When Cr3Si-type V3Ge is calculated with RPA@r2SCAN, the formation energy is -0.4 eV/atom. Experiment gives it a formation enthalpy of -141.2 kJ/mol (cubic, 298 K).
When CaP4 (space group P2_1/c, no. 14) is calculated with DFT-PBEsol, the bulk modulus is 51 GPa.
When CaMg2Sb2 (space group P-3m1, no. 164) (+0.5% uniaxial strain along [11-20]) is calculated with SG4, the energy relative to the unstrained cell is 0.136 meV/atom and the uniaxial stress, positive in tension is 0.329 GPa.
When Ba2SrRuO6 (space group I4/m, no. 87) is calculated with DFT-PBEsol (remark: not the ground state; without LO-TO splitting), the highest zone-center phonon frequency is 730 cm-1.